Calculated properties

Y3TiO6 (#14) / r2SCAN+U / formation enthalpy -3.7 eV per atom
Nb3Mn2Ge (#141), j: 1.0, double counting: fixed, bands: r2scan, kelvin: 600 / r2SCAN+DMFT at 600 K with J = 1 eV and a fixed double counting, paramagnetic / PM-state E_gap (DMFT) 0.0 eV / largest long-lived local moment along one axis in paramagnetic DMFT 1.40 μ_B / largest DMFT instantaneous on-site magnetic moment (z component) 2.56 μ_B
Y2MgPdO5 (#13) / r2SCAN meta-GGA / theoretical lowest direct bandgap 1.92 eV
Au2WSiTe5 (#1) / r2SCAN+rVV10 / magnetization M 0.0 μB per atom